According to r²SCAN, RuBC [P21/m] (2 + 2 superlattice) has an average nearest-neighbor distance around B (CN = 3) of 1.823 angstrom and an average nearest-neighbor distance around C (CN = 3) of 1.741 angstrom.